Calculated properties

Task: estimate the DFT-PBEsol result for ordered Ga₀.₅Al₀.₅P (Pm).
Answer: average nearest-neighbor distance around Al (CN = 4) 2.364 Å